DFT results

formula; space group; theory; direct absorption onset at α = 1 μm⁻¹ [eV]; calculated absorption edge offset above Eg [eV]; direct absorption onset at α = 10 μm⁻¹ [eV]; direct absorption coefficient at 589 nm [per μm]; photovoltaic efficiency limit of a 0.5 μm film from direct optical transitions [%]
baddeleyite-type NbON; P2₁/c, no. 14; r2SCAN shifted to the HSE06 gap; 3.03; 0.27; 3.26; 0.00; 4.4